silanol-terminated SiO2 (α-cristobalite, (101) face) with 4.9 single ≡Si–OH sites per nm², C atom (in C8H19MoN2S; bonded to N and 3 C; one of 2 alike) of the adsorbed product of the step O-Mo(NtBu)2(NMe2)* + H2S → O-Mo(NtBu)2(SH)* + HNMe2 (earlier: Mo(NtBu)2(NMe2)2 binds at O-H and loses NMe2 as HNMe2), coverage 0.61 per nm² / r²SCAN on r²SCAN+rVV10 geometries (remark: the product may have lower forms) / Bader charge of C (ground state): 0.43 e / Bader charge of C (with the core hole, counting its charge): -0.67 e / adsorbate's gain of Bader electrons with the core hole (which overstates the charge transfer): 0.11 / range of the initial-state C 1s shifts over the like atoms (highest less lowest): 0.11 eV
Ti (titanium) (P6_3/mmc), Ca diffusion via vacancies, on Ti's site, paired with a vacancy of Ti / RPBE on r²SCAN geometries (remark: not checked against measurements; a structure wasn't relaxed in its final electronic state) / migration barrier (in all three dimensions): 0.89 eV / top of the highest hop in which the guest moves (above the lowest guest-vacancy pair): 0.89 eV / solute-vacancy binding energy (positive if they attract): 0.62 eV
TaC (tantalum carbide) (Fm-3m), Br_{i} defect, most stable site, Br takes a site of C and pushes that atom out, Br next to 6 C and 6 Ta, host C displaced off the lattice sites / r²SCAN (remark: rough, from a coarse k-mesh) / relaxation volume: 26.0 Å³
bare Si0.5Ge0.5(100) with buckled dimers (p(2×2)), etch step PF3(g) → F (on 1 Si) + PF2 (on 1 Ge) (PF3 breaking its P-F bond), 1.22 nm² cell / r²SCAN+rVV10 (remark: not checked against measurements; a higher saddle may lie on the way; one random arrangement of the alloy) / activation barrier (from the adsorbed state): 0.70 eV / transition-state energy (relative to the separated reactants): -0.28 eV / reverse barrier: 1.23 eV
IrO(chd)* → Ir(chd)* + O* on the Ir(100) surface, chd: 1,3-cyclohexadiene / optB88-vdW//rev-vdW-DF2 (remark: the same calculation in rev-vdW-DF2 missed its lab check) / activation barrier from the adsorbed reactant: 0.57 eV
amorphous indium zinc oxide with an atomic In:Zn ratio of 2:1, O atom (neighbours In at 2.11 Å (which has 5 O), In at 2.16 Å (5 O), In at 2.19 Å (6 O), In at 2.31 Å (6 O); 2.42 Å from the defect) at an O vacancy (charge 0; the missing O was bonded to 4 In; nearest metals In at 2.0 Å, In at 2.0 Å, In at 2.5 Å, In at 2.6 Å and In at 3.3 Å) / HSE06 ΔSCF on r²SCAN geometries (remark: not checked against measurements; a learned potential made the glass; it may ionize in a larger cell; includes a lasting rearrangement of the glass) / core-level O 1s binding-energy shift (relative to its element's mean in the defect-free film): 0.04 eV
zinc-blende gallium phosphide (F-43m), P_{Ga} defect, charge +1, spin 1/2, about C3v symmetry, nucleus: Ga with 4 P at 2.34 to 2.36 Å, 2.34 Å from the atom with the most spin, mean of 3 alike / HSE06 / net spin on the atom (in its Voronoi cell): 0.013 electrons / net s spin on the atom (in its PAW sphere): -0.002 electrons / net p spin on the atom (in its PAW sphere): -0.002 electrons / net d spin on the atom (in its PAW sphere): 0.009 electrons
non-crystalline In–Ga–Zn oxide with [In]:[Ga]:[Zn] = 1:4:1, Zn atom (neighbours O at 1.95, 1.99 and 2.07 Å; nearest metal Ga at 2.84 Å; 1.66 Å from the defect) at an O vacancy (charge +1; the missing O was bonded to 2 Ga and 1 Zn; nearest metals Ga at 1.7 Å, Zn at 1.7 Å, Ga at 2.9 Å, Ga at 3.1 Å and Ga at 3.3 Å) / r²SCAN (remark: a learned potential made the glass; this form is never the stable one in HSE06) / net s spin on the atom (in its PAW sphere): 0.021 electrons / net p spin on the atom (in its PAW sphere): 0.020 electrons / net d spin on the atom (in its PAW sphere): 0.018 electrons
alpha-alumina (R-3c), V_{O}–N_{O} center, net spin 0 μB at charge +3 and 1 μB at charge +2, in a metastable form at charge +2 / HSE06 (remark: it has rearranged away from the named sites; a lower electronic state was found; one vibration describes it poorly; such values missed their lab check) / Huang Rhys factor (charge +3, from the geometry of charge +2): 55 / effective phonon energy (charge +3, along the +3/+2 configuration coordinate): 45 meV / Huang Rhys factor (charge +2, from the geometry of charge +3): 80 / effective phonon energy (charge +2, along the +3/+2 configuration coordinate): 55 meV
bare (100)-oriented copper surface, C atom (bonded to 3 H and Si; one of 2 alike) of intact adsorbed SiMe2(NMe2)2, coverage 0.99 per nm² / r²SCAN+rVV10 / shortest bond length C-H: 1.09 Å / longest bond length C-H: 1.10 Å / bond length C-Si: 1.85 Å / height above the adsorbate-free surface's top heavy atom: 3.2 Å
wurtzite aluminum nitride (P6_3mc), V_{Al}–Ge_{Al} center, charge +1, spin 3/2, about Cs symmetry, nucleus: Al with 4 N at 1.87 to 1.88 Å, 1.88 Å from the atom with the most spin, mean of 2 alike / DD-PBE0 on HSE06 geometries / net spin on the atom (in its Voronoi cell): 0.001 electrons
isolated slab with 6 metal-atom layers built from bulk ferroelectric Pca21 Hf0.5Zr0.5O2 in the (001) orientation, polar axis c, Hf and Zr in alternate planes, 1×2 cell, with 2 × (OH⁻ added on the positive face and H⁺ added on the negative face), doped with 2 Lu for Hf and 1 O vacancy per 53 Å² cell, dopants in the outermost cation layer at the polarization's positive face / one-shot HSE06 on r²SCAN+rVV10 orbitals and geometries (remark: the same calculation in r2SCAN+rVV10 missed its lab check; includes a lasting rearrangement of the host; includes a rearrangement of a face with the dopants in the middle) / segregation energy from the film's middle (negative if favorable): -0.005 eV per Lu
Ge(100)-(2×1), with one H on each dimer atom, etch step (*Ge)2(*GeH)GeH + HF(g) + H2O(g) → (*Ge)2GeHF + *GeH2 + H2O(g) (HF breaking the Ge-Ge dimer bond, with H2O as the proton's relay), 1.28 nm² cell / r²SCAN+rVV10 (remark: this method missed its lab check on barriers) / activation barrier (from the adsorbed state): 1.55 eV
surface-fluorinated monoclinic HfO2(001) bearing 7.6 bridging fluorine atoms per square nanometer, Cl atom (bonded to B; one of 2 alike) of intact adsorbed BCl3, coverage 0.95 per nm² / PBEsol ΔSCF on r²SCAN+rVV10 geometries (remark: its lab check passed, but had no case like this; one of several forms of this termination; the surface is metastable, as it has a lower form; partly dissociated, with a bond stretched by over 18%) / core-level Cl 2p3/2 binding energy (from the vacuum level of the adsorbate-free surface, calibrated to one measured line): 204.31 eV
Zn2SnO4 (P4122) with Zr at 3.12% of the Zn positions and a dopant density of 7.7×10^20 cm^-3, periodic array of neutral dopants, site beside 6 O, at the undoped r2SCAN lattice, site symmetry 2, no spin-orbit coupling / TASK on r²SCAN geometries (remark: not checked against measurements; another form is close in energy, and other methods may prefer it) / Fermi level above the conduction band edge (undoped host with as many electrons in jellium): 1.300 eV
RuO4 adsorbed on Ru/Si-terminated CsCl-type RuSi(110) precovered with 12.3 H per nm², 0.97 nm² cell / RPBE//rev-vdW-DF2 (remark: the same calculation in rev-vdW-DF2 missed its lab check on clean surfaces; the surface itself rearranges; the layer rearranges into a higher form than its reference, and a lower one may exist; an adsorbed state may be short-lived) / adsorption energy (negative if bound): -2.69 eV / change in adsorption energy from the clean surface (positive if weaker): 0.46 eV
amorphous In-Zn oxide (In:Zn = 1:5), In atom (with a share of the trapped electrons; neighbours O at 2.05, 2.11 and 2.18 Å; nearest metal Zn at 2.73 Å; 1.8 Å from the defect) at an O vacancy (charge 0; the missing O was bonded to 1 In and 3 Zn; nearest metals Zn at 1.7 Å, In at 1.8 Å, Zn at 2.1 Å, Zn at 2.2 Å and Zn at 3.2 Å) / LAK on r²SCAN geometries (remark: such values missed their lab check, which had only other elements; a learned potential made the glass; includes a lasting rearrangement of the glass) / quadrupole coupling C_Q of ¹¹⁵In: 273 MHz / field-gradient asymmetry η: 0.50
TaN (tantalum nitride) (P-6m2), Ca_{Ta} defect, rich limits set by the pure elements or spontaneous vacancies, ignoring other compounds / PBEsol on r²SCAN geometries (remark: not checked against measurements; a structure wasn't relaxed in its final electronic state) / solution energy (Ta-rich, Ca from bulk Ca): 2.78 eV / solution energy (N-rich, Ca from bulk Ca): 0.11 eV
Pt (platinum) (Fm-3m), one bromine atom captured by a single vacancy, Br next to 12 Pt / r²SCAN (remark: run without spin, though r2SCAN would give the crystal moments) / vibrational energy ħω of Br in the fixed host (lowest of three modes): 13 meV / vibrational energy ħω of Br in the fixed host (middle of three modes): 13 meV / vibrational energy ħω of Br in the fixed host (highest of three modes): 17 meV
the reaction NH3* + O* → NH2* + OH* on Rh(111) precovered with 11.9 O per nm², 1.01 nm² cell / optB88-vdW//rev-vdW-DF2 (remark: the same calculation in rev-vdW-DF2 missed its lab check on clean surfaces' barriers) / activation barrier from the separately adsorbed reactants: 1.68 eV / reverse activation barrier from the separately adsorbed products: 0.76 eV / energy of the transition state less that on the clean surface, both relative to the gas: 1.61 eV
Si(111), with one Cl on each top Si atom, C atom (in CF2; bonded to 2 F, and to Cl and Si of the surface) of reacted CF2 (turned into CClF2 (with Cl from the slab, on Si)), coverage 0.87 per nm² / PBEsol ΔSCF on r²SCAN+rVV10 geometries (remark: not checked against measurements; other products may be lower) / core-level C 1s binding-energy shift (relative to C bonded to 2 F in gaseous CF2): -3.37 eV
surface decomposition of AlF2* to AlF* + F* on the Al termination of Ni2Al3(10-11) / harmonic transition-state theory on r²SCAN+rVV10//rev-vdW-DF2 (remark: the same calculation in rev-vdW-DF2 missed its lab check on barriers) / log10 of the forward rate constant in s⁻¹ (200 °C): 8.1 / log10 of the forward rate constant in s⁻¹ (300 °C): 8.9 / log10 of the forward rate constant in s⁻¹ (400 °C): 9.4 / log10 of the backward rate constant in s⁻¹ (300 °C, per site at unit coverages): 6.4
ZnTe (F-43m), Al on Zn's site, charge +1, no free-carrier scattering, 1e20 defects/cm³ / PBEsol (partly with r²SCAN force constants) + T-matrix and Boltzmann transport (remark: the same calculation in r2SCAN missed its lab check on dopants that give free carriers; the defect's scattering is probably a little low) / mean phonon-defect scattering rate from the force-constant change alone (0.5 THz): 0.014 ns⁻¹ / mean phonon-defect scattering rate from the force-constant change alone (1 THz): 0.38 ns⁻¹ / mean phonon-defect scattering rate from the force-constant change alone (1.5 THz): 7.4 ns⁻¹ / mean phonon-defect scattering rate from the force-constant change alone (2 THz): 8.0 ns⁻¹
beta-silicon nitride, Pd_{Si} defect, charge 0, spin 1, about C1 symmetry, nucleus: N with 2 Si at 1.71 to 1.72 Å and 1 Pd at 1.88 Å, 1.88 Å from the atom with the most spin / PBEsol on HSE06 geometries (remark: the ground state is unsure) / isotropic ¹⁴N hyperfine coupling a: 5.62 MHz / axial ¹⁴N hyperfine coupling b (A∥ = a + 2b): 5.49 MHz / quadrupole coupling eQVzz/h of ¹⁴N: 2.07 MHz / net spin on the atom (in its Voronoi cell): 0.298 electrons